Calculated properties

C₃NbTa₂ (space group Pmc2₁) by MACE-MPA-0 (machine-learned potential) -> cell volume per atom 12.3 A^3/atom